Simulation summary

Q: What does r2SCAN give for interstitial Ta (Ta_i) diffusion in fluorite calcium difluoride (path: the lowest for long-range travel, charge +2) (remark: the supercell may bias an open shell's anisotropy; a doubtful electronic state; not checked against measurements)?
A: The migration energy Em at ΔV/V0 = -1.5% (hydrostatic) is 3.110 eV, the migration energy Em at ΔV/V0 = +1.5% (hydrostatic) is 2.904 eV, the Em at -2% biaxial (001) in-plane strain, most favourable orientation is 3.045 eV, the activation energy for migration in the most favorable orientation, uniaxially stressed along [110] to -1% strain is 2.978 eV and the activation energy for migration in the most favorable orientation, uniaxially stressed along [110] to +1% strain is 2.943 eV.

Task: estimate the r2SCAN result for interstitial Hf (Hf_i) diffusion in cubic boron monoarsenide (#216) (path: the lowest for long-range travel, charge 0) (remark: not checked against measurements).
Answer: migration energy Em at ΔV/V0 = -1.5% (hydrostatic) 2.394 eV, migration energy Em at ΔV/V0 = +1.5% (hydrostatic) 2.210 eV, Em at -2% biaxial (001) in-plane strain, most favourable orientation 2.238 eV, Em at +2% biaxial (001) in-plane strain, most favourable orientation 1.927 eV, activation energy for migration in the most favorable orientation, uniaxially stressed along [110] to -1% strain 2.382 eV and activation energy for migration in the most favorable orientation, uniaxially stressed along [110] to +1% strain 2.245 eV